{"compound": "SiGe", "space_group": "Pmma", "system": "SL with (m, n) = (2, 2)", "method": "LAK", "volume [Å³ per atom]": 22}
{"compound": "Mg₃O₂S", "space_group": "P-3m1", "method": "PBEsol", "lattice constant a [Å]": 3.216, "lattice constant c [Å]": 7.951, "density [g/cm³]": 3.193, "mean distance to the nearest neighbour [Å]": 2.245, "mean distance from S to its 6 nearest neighbours [Å]": 2.451}
{"compound": "SnS2", "system": "sheet, two layers, parallel, S over a deeper S", "method": "optB88-vdW", "electron affinity [eV]": 5.5}
{"compound": "CdBr₂", "system": "sheet", "method": "LDA", "ionization potential [eV]": 7.2}
{"compound": "AlGaAs₂", "space_group": "P3m1", "system": "SL with (m, n) = (1, 1)", "method": "GFN1-xTB (tight binding)", "shear modulus (Hill average) [GPa]": 29.41, "Young's modulus (Hill average) [GPa]": 76.10}
{"compound": "GeSb₂STe₃", "system": "sheet", "method": "r2SCAN", "remark": "doubtful", "ionization potential [eV]": 4.6}
{"compound": "SrPbPI", "system": "sheet", "method": "HSE06", "calculated band gap [eV]": 1.7}
{"compound": "NaBiTeSe", "space_group": "P3m1", "system": "SL with (m, n) = (1, 1)", "method": "PBE", "hole mass (harmonic mean over directions) [m_e]": 0.308, "highest zone-centre vibration of the computed cell [cm⁻¹]": 194.8}